Simulation summary

TaInAs [C2] by PET-OMat-S (machine-learned potential) -> E$_{form}$ 0.06 eV atom⁻¹
HfWN$_2$ [P$\bar{3}$m1] by GGA-PBEsol -> E$_{form}$ -0.94 eV atom⁻¹
ordered WS$_{0.5}$Se$_{1.5}$ [P3m1] by GGA-PBE (remark: doubtful: it includes the strain energy of another functional's geometry) -> E$_{form}$ -0.60 eV atom⁻¹
NbSnC$_2$ [R3m] by GGA-PBEsol -> E$_{form}$ 0.55 eV atom⁻¹
MoV$_3$S$_8$ [C2/m] by rev-vdW-DF2 (remark: doubtful: it includes the strain energy of another functional's geometry) -> E$_{form}$ -0.88 eV atom⁻¹
GdOs$_2$As$_2$ [P4/nmm] by PBE+U -> E$_{form}$ -0.35 eV atom⁻¹
Zr$_2$CN [P3m1] by LAK (remark: doubtful: it includes the strain energy of another functional's geometry) -> E$_{form}$ -1.45 eV atom⁻¹
Ni3Cu3Sn2 [R-3m] by GGA-PBEsol -> E$_{form}$ -0.09 eV atom⁻¹